| Crystal | Space group | Case | Theory | Energy relative to the unstrained cell [meV/atom] | Mean in-plane stress, positive in tension [GPa] |
|---|---|---|---|---|---|
| TiGeSiO₆ | P2 | under biaxial strain of -3% in the (001) plane | MACE-MPA-0 (machine-learned potential) | 12.26 | -3.868 |